r2SCAN+D3(BJ) run on Al4AsBi3 [P-43m] (remark: doubtful: it includes the strain energy of another functional's geometry) finished: energy of formation = -0.1 eV/atom